HSEsol gives Nb substituting for V (site 1 of 2) in Zn2V3O8 [C2/m] (1 in 6) a theoretical largest spacing between adjacent energy levels near the Fermi level of 1.894 eV, a theoretical energy separation between the highest filled and lowest empty states of 1.894 eV, a net μ_spin per cell of 2 μ_B and a largest local spin magnetic moment μ_spin of 1.609 μ_B.